compound & symmetry & method & electron occupation of the 4p subshell per germanium atom & electron occupation of the 4p subshell per selenium atom & mean energy of the filled selenium 4p states measured from the valence band edge [eV] \\
\hline
K$_{2}$Hg$_{3}$Ge$_{2}$Se$_{8}$ & Aea2, orthorhombic & r²SCAN+rVV10 & 2.3 & 4.7 & -2.30 \\